Crystal, Space group, Theory, Magnetic moment [μB/atom]
Hf3Au4Sn4, Cm, r²SCAN, 0.00
K9Ga25As20, P-43m, r2SCAN+rVV10, 0.00